Computed values

Formula	Case	Theory	Remark	Result
dissociation of adsorbed CHNH into adsorbed HCN and H on the Al/Rh-terminated RhAl(110) surface	-	harmonic transition-state theory on r2SCAN+rVV10//rev-vdW-DF2	the same calculation in rev-vdW-DF2 missed its lab check on barriers; further bonds break past the saddle	log10 of the forward rate constant in s⁻¹ (200 °C) -0.9; log10 of the forward rate constant in s⁻¹ (300 °C) 1.8; log10 of the forward rate constant in s⁻¹ (400 °C) 3.7; log10 of the backward rate constant in s⁻¹ (300 °C, per site at unit coverages) 0.2
Ru(0001) with one fcc-bound H atom per top-layer Ru atom	N atom (in NH; bonded to H, and to 3 Ru of the surface) of reacted atomic N (turned into NH (with H from the slab, on Ru)), coverage 0.99 per nm²	RPBE ΔSCF on r2SCAN+rVV10 geometries	not checked against measurements; other products may be lower	core-level N 1s binding-energy shift (relative to N bonded to 3 H in gaseous NH3, after adding the adsorbate-free surface's work function) -3.12 eV